Computed values

According to GFN1-xTB (tight binding), B<sub>4</sub>N<sub>2</sub>AsP (#1) has a volume of 10.2 Å³/atom.

According to r²SCAN+D3(BJ)-ATM, a neutral Al vacancy in ScAl3N4 (Pm-3m) (32-atom cell) (remark: doubtful: the moment doesn't fit the electron count, so bands are partly filled on this k-mesh) has a calculated widest gap near the Fermi level of 2.558 eV and a calculated gap between filled and empty levels of 0.000 eV.

According to PBE+rVV10L, ZrHf<sub>2</sub>CN<sub>2</sub> (#139) (remark: doubtful: it includes the strain energy of another functional's geometry) has a formation energy of -1.61 eV/atom.

At the PBE level, Se-site Sb (site 5 of 7) in Zr<sub>3</sub>TiSSe<sub>7</sub> (#156) (1 in 21) shows a density of states within about 0.4 eV of the Fermi level of 0.331 states/eV per atom.

According to HSE06, a sheet of Al4Te2SeS (remark: doubtful) has an ionization potential of 5.42 eV.

At the SevenNet-l3i5 (machine-learned potential) level, MoTiN<sub>2</sub> (#164) shows a shear modulus (Hill average) of 84.29 GPa, a Young's modulus (Hill average) of 228.9 GPa, an elastic constant C11 of 379.9 GPa, an elastic constant C12 of 222.8 GPa, an elastic constant C13 of 160.6 GPa and an elastic constant C33 of 583.0 GPa.

According to PBE, NbTa<sub>3</sub> (#225) has a volume of 18.2 Å³/atom.

According to PBEsol, a (11-20) slab of AlGaPSb (#156) (8.2 Å film) has a mean distance to the nearest neighbour of 2.416 Å, a distance between the film's outermost nuclei of 7.279 Å and a shortest distance between two atoms of 2.319 Å.

At the PBEsol level, a (100) slab of AlBP<sub>2</sub> (#12) (11.7 Å film) shows a surface energy of 0.79 J/m2.

At the PBEsol level, a (111) slab of cubic cadmium fluoride (19.0 Å film) shows an ionization potential of 8.29 eV. In the lab, CdF2 (Fm-3m) shows an ionisation energy of 11.7 eV (photoemission threshold, Ar-sputtered and annealed surface, UPS).

According to LDA, a (010) slab of AuBiO<sub>3</sub> (#40) (13.2 Å film) (remark: doubtful: it includes the strain energy of another functional's geometry) has a surface energy of 0.90 J/m2.

At the PBEsol level, the (11-20) surface of L11 NiCu (R-3m) (8.6 Å film) shows a mean distance to the nearest neighbour of 2.408 Å, a distance between the film's outermost nuclei of 7.392 Å and a shortest distance between two atoms of 2.350 Å.

According to PET-OMat-S (machine-learned potential), Nb<sub>2</sub>Ti<sub>2</sub>C<sub>3</sub>N (#139) has a bulk modulus of 276 GPa.

At the TPSS level, BiY<sub>3</sub>O<sub>4</sub>SeS (#38) (remark: doubtful: it includes the strain energy of another functional's geometry) shows a formation energy of -2.65 eV/atom.

According to PET-OMat-S (machine-learned potential), HfSn<sub>4</sub>Ge<sub>3</sub>N<sub>8</sub> (#6) has a transverse speed of sound in a polycrystal of 2.753 km/s and an elastic Debye temperature of 368.5 K.

According to PBE, a (100) slab of RhLaSi<sub>3</sub> (#107) (8.6 Å film) has a mean distance to the nearest neighbour of 2.542 Å, a distance between the film's outermost nuclei of 6.463 Å and a shortest distance between two atoms of 2.316 Å.

According to PBE, Fe-site Pt in FeAl<sub>3</sub>Co<sub>4</sub> (#229) (1 in 4) has a lattice constant a of 5.726 Å, a mean distance from the doped site to its 8 nearest neighbours of 2.549 Å and a change in volume per atom of 1.461 %.

At the PBEsol level, Ga<sub>4</sub>In<sub>2</sub>As<sub>3</sub>P<sub>3</sub> (#8) shows an electron effective mass of 0.05 m_e.

According to r2SCAN, a neutral interstitial Cu atom in Ga<sub>2</sub>InN<sub>3</sub> (#8) (24-atom cell, from the pure elements) (remark: doubtful: it includes the strain energy of another functional's geometry) has a formation energy of 4.51 eV.

According to MACE-MPA-0 (machine-learned potential), Sn<sub>3</sub>Ge<sub>4</sub>C<sub>3</sub> (#8) has a bulk modulus of 99 GPa.

At the PET-OMAD-S (machine-learned potential) level, a (001) slab of TaTiSi<sub>4</sub> (#13) (4.1 Å film) shows a surface energy of 2.49 J/m2.

According to mBJ, a neutral Si-on-W antisite defect in MoW<sub>2</sub>Si<sub>6</sub> (#21) (36-atom cell) has a calculated gap between filled and empty levels of 0.000 eV.

According to PBEsol, a neutral Cd-site vacancy (next to 3 Se and 1 Te) in Cd<sub>4</sub>SSe<sub>2</sub>Te (#156) (32-atom cell, from the pure elements) (remark: doubtful: it includes the strain energy of another functional's geometry) has a formation energy of 3.03 eV.

According to PBE, a (11-20) slab of IGZO (#160) (5.0 Å film) has an ionization potential of 5.83 eV.